First-principles data

1. orthorhombic MgSc3O in Pmmm, No. 47: HSE06 bulk modulus 78 GPa
2. tetragonal Ta2AgPt5 in P4/mmm, No. 123: PBEsol bulk modulus 275 GPa
3. monoclinic Mg3CuS3Se in Cm, No. 8: PET-MAD-S 1.6 (machine-learned potential) bulk modulus 57 GPa
4. rhombohedral InGaAl3N5 in R3m, No. 160: PBEsol bulk modulus 181 GPa